Computed values

According to DFT (r2SCAN), Sc₄GeSe₂Te (space group P2/m, #10) has an average distance from the Te site to its 6 nearest neighbors of 2.900 Å.

At the GW (G0W0 from r2SCAN) level, Zn₃STe₂ (space group Imm2, #44) shows a theoretical Eg of 2.17 eV.

According to MS0, A15 Nb₃In (12 GPa) has a near-Fermi-level density of states (DOS, window half-width ≈ 0.2 eV) of 1.325 states/eV per atom.

At the DFT-PBEsol level, NbRuNiAl (space group I4̄m2, #119) (remark: without LO-TO splitting) shows a highest optical phonon frequency at Γ of 340 cm^-1.

At the DFT (r2SCAN) level, BaSnV₂O₈ (space group P3̄m1, #164) shows a cell volume per atom of 16.4 Å³/atom.

According to AM05, D022 VAl₃ (space group I4/mmm, #139) ((110)-plane biaxial strain: +0.5%) has a near-Fermi-level density of states (DOS, window half-width ≈ 0.2 eV) of 0.257 states/eV per atom, an average Fermi velocity of 1.999 10⁵ m/s, a strain energy of 0.718 meV/atom and a mean in-plane stress σ∥ (positive = tensile) of 1.655 GPa.

According to HISS, In₂Ga₂STe₃ (space group P3m1, #156) ((0001)-plane biaxial strain: +3%) has a theoretical Eg of 0.82 eV.

According to MACE-MPA-0 (machine-learned potential), TiPt₅P (space group P4/mmm, #123) (under +2.25% shear between [110] and [001]) has a lowest zone-centre optic mode frequency (negative when imaginary) of 71.04 cm^-1.

At the DFT-PBEsol level, TiCuAl₄ (space group Cmmm, #65) shows a lowest zone-centre optic mode frequency (negative when imaginary) of 52.31 cm^-1.

According to DFT-PBEsol, TaNbPt₁₀ (space group C2/m, #12) has a near-Fermi-level density of states (DOS, window half-width ≈ 0.4 eV) of 0.749 states/eV per atom, a Γ-point frequency of the computational cell's topmost phonon branch of 194.3 cm^-1 and a ΔE_mix vs. Cmmm NbPt₅ and Cmmm TaPt₅ of 0.022 meV/atom.

At the DFT-PBEsol level, HfNF (space group R3̄m, #166) shows an E_form of -2.57 eV/atom.

At the DFT-PBEsol level, RbIrS₂ (space group R3m, #160) shows a CBM effective mass of 0.42 mₑ.

According to MACE-MPA-0 (machine-learned potential), Ba₂SbO₆ (space group Fm3̄m, #225) has an E_form of -1.70 eV/atom.

At the DFT (r2SCAN) level, Pd₅InSe (space group P4/mmm, #123) shows an E_form of -0.42 eV/atom.

At the DFT (r2SCAN) level, Fe₄Pt₅ (space group I4/mmm, #139) (remark: without LO-TO splitting) shows a highest optical phonon frequency at Γ of 219 cm^-1.

According to optB88-vdW, CdPbAsSb (space group Cc, #9) has a theoretical Eg of 0.00 eV.

According to PET-OMAD-S (machine-learned potential), GeSi₅N₈ (space group F4̄3m, #216) (4 GPa) has a cell volume per atom of 8.4 Å³/atom.

According to DFT-PBEsol, Cd₅ZnS₆ (space group P3m1, #156) has a lowest zone-centre optic mode frequency (negative when imaginary) of 26.32 cm^-1, a directionally averaged lattice thermal conductivity κL at 300 K of 8.138 W m⁻¹ K⁻¹, a lattice thermal conductivity perpendicular to the c axis at 300 K of 8.239 W m⁻¹ K⁻¹ and a direction-averaged lattice contribution to the thermal conductivity at 300 K with every element isotopically pure of 8.457 W m⁻¹ K⁻¹.

According to DFT (r2SCAN), AlB₃AsSb₃ (space group Pmm2, #25) (remark: without LO-TO splitting) has a highest optical phonon frequency at Γ of 605 cm^-1.

According to HSE12s, WRe₃S₆Te₂ (space group P3m1, #156) has a total magnetic moment per atom of 0.08 μB/atom.

According to DFT (r2SCAN), TiCu₂Al (space group Fm3̄m, #225) has a lowest zone-centre optic mode frequency (negative when imaginary) of 143.8 cm^-1, an electron-phonon coupling constant λ of 0.282 and a conduction-electron mean free path at 300 K of 7.520 nm.

At the hybrid DFT (HSE06) level, CaLa₂PtAl₃Ge₂ (space group Amm2, #38) shows a cell volume per atom of 21.8 Å³/atom.

According to hybrid DFT (HSE06), Rb₂PbCd₂Se₄ (space group C2/m, #12) has a theoretical Eg (direct) of 2.507 eV.

According to DFT (r2SCAN), BaAu₂Zn₂ (space group I4/mmm, #139) has a lowest zone-centre optic mode frequency (negative when imaginary) of 53.00 cm^-1.